Calculated properties

- MgYCu4 in F-43m: HSE06 hybrid DFT average DOS within approximately ±0.4 eV of the Fermi level 0.320 states/eV per atom
- trigonal CuAl5 in No. 164, Cu-site Ag, 1 of 4 replaced: GGA-PBEsol average DOS within approximately ±0.4 eV of the Fermi level 0.401 states/eV per atom
- rhombohedral Hf5Ti2C3N4 in No. 160: v2-sregTM average DOS within approximately ±0.4 eV of the Fermi level 0.274 states/eV per atom
- orthorhombic Sr2Rh5Zn5 in No. 47, neutral Rh vacancy (next to 3 Rh and 5 Zn), cell size N_atoms = 24: SOGGA average DOS within approximately ±0.4 eV of the Fermi level 0.604 states/eV per atom
- tetragonal Ca2Pt3PdGe4 in No. 115, neutral Ge vacancy (site 1 of 3), cell size N_atoms = 30: r2SCAN meta-GGA average DOS within approximately ±0.4 eV of the Fermi level 0.488 states/eV per atom
- orthorhombic Fe5Al6 in No. 71: PBEsol+SOC average DOS within approximately ±0.4 eV of the Fermi level 0.874 states/eV per atom, maximum site-projected spin moment 1.782 μ_B, highest atom-resolved orbital moment mL in absolute value 0.071 μ_B
- tetragonal Ti4ZnAl11 in No. 99, Al-site Ga (site 6 of 7), dopant: Ga, 2.27%: GGA-PBEsol average DOS within approximately ±0.4 eV of the Fermi level 0.360 states/eV per atom
- orthorhombic MgPdGa in No. 62: GAM average DOS within approximately ±0.4 eV of the Fermi level 0.321 states/eV per atom
- L12 titanium trialuminide in No. 221, Ti-site Ni, dopant: Ni, 25%: DFT-LDA average DOS within approximately ±0.4 eV of the Fermi level 0.448 states/eV per atom
- δ-Al3Ni2: mBEEF average DOS within approximately ±0.4 eV of the Fermi level 0.272 states/eV per atom
- Ti2WP2 in P4/mbm: GGA-PBEsol average DOS within approximately ±0.4 eV of the Fermi level 0.587 states/eV per atom, shear modulus (VRH average) 111.7 GPa, isotropic Young's modulus in the Voigt–Reuss–Hill (VRH) scheme 282.3 GPa, elastic constant C11 348.2 GPa, elastic constant C12 117.4 GPa, elastic constant C13 144.3 GPa
- Fe2NiAs in I-4: r2SCAN meta-GGA average DOS within approximately ±0.4 eV of the Fermi level 0.645 states/eV per atom, degree of spin polarisation around EF -48.19 %, maximum site-projected spin moment 2.708 μ_B